Computed values

r²SCAN+D3(BJ) predicts that a (010)-oriented ordered Rb0.5Na2.5As surface (Immm) (8.9 Å thick) has a theoretical E_gap of 0.52 eV.
HSE06 gives a (111)-oriented In2 Rh1 surface (Fm-3m) (3.6 Å thick) a vacuum work function of 4.14 eV.
r²SCAN+SOC gives a (100)-oriented Cu2 Lu1 Si2 surface (I4/mmm) (5.8 Å thick) a vacuum work function of 4.41 eV.
PET-OMat-S (machine-learned potential) predicts that an Ag substitutional on Cu in Al9 Cu2 Pt4 (P-1) (1 out of 4) has a substitution energy E_sub of 0.49 eV.